Simulation summary

β-Al0.25In0.25Ga1.5O3/β-Al0.5In0.25Ga1.25O3 heterojunction, strained to β-Al0.5In0.25Ga1.25O3 (−201) | a dielectric-dependent hybrid with spin–orbit coupling | conduction band offset E_c(β-Al0.5In0.25Ga1.25O3) − E_c(β-Al0.25In0.25Ga1.5O3) 0.170 eV | theoretical band gap of β-Al0.25In0.25Ga1.5O3 5.00 eV | theoretical band gap of β-Al0.5In0.25Ga1.25O3 5.13 eV
F-43m GaP(110) on Pna21 CdP2(110), fit 3 | r²SCAN+rVV10 | W_sep 1.06 J m-2 | shortest nearest-neighbour distance across the interface 2.22 Å | interfacial dipole energy 1.05 eV
I4/mmm In(101) on I4/mmm SnF4(001) | r²SCAN+rVV10 (remark: this method failed a lab check: work of separation) | W_sep 0.508 J m-2
fluorite CaF2 (110)/rhombohedral RbPrSe2 (10-14), lattice match 3 | r²SCAN+rVV10 | W_sep 0.583 J m-2 | shortest nearest-neighbour distance across the interface 2.35 Å | interfacial dipole energy -1.03 eV
cubic Cu3TaS4 (100)/cubic Cu3NbS4 (100) stack | r²SCAN+rVV10 with HSE06 band edges | valence band offset E_v(Cu3TaS4) − E_v(Cu3NbS4) 0.00556 eV | conduction band offset E_c(Cu3TaS4) − E_c(Cu3NbS4) 0.274 eV
cubic NaCl (110)/tetragonal CuGaS2 (101) stack | r²SCAN+rVV10 with HSE06 band edges | valence band offset E_v(NaCl) − E_v(CuGaS2) -3.87 eV | conduction band offset E_c(NaCl) − E_c(CuGaS2) 0.631 eV
cubic KCl (100)/TiO2 (100) (P42/mnm) | r²SCAN+rVV10 | W_sep 0.358 J m-2 | shortest nearest-neighbour distance across the interface 2.61 Å | interfacial dipole energy -0.768 eV
Sr7Sn3O2 (space group Cmmm) | r2SCAN meta-GGA | first-step mass gain due to Al uptake 4.4 %
body-centered tetragonal In (110)/cubic BaS (100) | r²SCAN+rVV10 | shortest nearest-neighbour distance across the interface 2.66 Å | interfacial dipole energy 1.38 eV
Fm-3m Ar(110) on I-43d Bi4Si3O12(110) | r²SCAN+rVV10 with HSE06 band edges | valence band offset E_v(Ar) − E_v(Bi4Si3O12) -3.85 eV | conduction band offset E_c(Ar) − E_c(Bi4Si3O12) 1.72 eV
rutile IrO2 (110)/hexagonal Sm (0001) | r²SCAN+rVV10 | W_sep 5.87 J m-2 | shortest nearest-neighbour distance across the interface 2.19 Å | work function difference (IrO2 minus Sm) 2.68 eV
Al0.625Ga0.375N/GaN heterojunction, strained to Al0.625Ga0.375N (0001) | HSE06 with spin–orbit coupling | conduction band offset E_c(GaN) − E_c(Al0.625Ga0.375N) -0.756 eV | theoretical band gap of Al0.625Ga0.375N 4.61 eV | theoretical band gap of GaN 3.29 eV